Computed values

Compound & Symmetry & Case & Theory & Energy difference ΔE with respect to the unstrained lattice [meV atom⁻¹] & Average in-plane stress (tensile positive) [GPa] \\
\hline
Cs2LiVO4 & Cmc21 & +2% biaxial strain in the (001) plane & DFT (PBEsol) & 2.597 & 1.276 \\